formula, symmetry, case, functional, energy of cleavage [J/m2]
beta-GaSe, -, "nanosheet, number of layers: 1", PBE+D3(BJ), 0.3
ZrHf3SSe7, Cm, "nanosheet, 2-layer stack", PET-MAD-S 1.6+D3(BJ) (machine-learned potential), 0.3
GaInSSe, R3m, "nanosheet, number of layers: 1", PBE+D3(BJ), 0.3
Sn2S3Se, P2_1/m, "nanosheet, 2-layer stack", SevenNet-0+D3(BJ) (machine-learned potential), 0.3